First-principles data

Crystal & Symmetry & Case & Theory & M$_{tot}$ per cell [Bohr magnetons] & Maximum local spin moment [Bohr magnetons] \\
\hline
Sc6WO12 & R-3 & Na substituting for Sc, 8.33% Na & PBEsol & 2 & 0.373 \\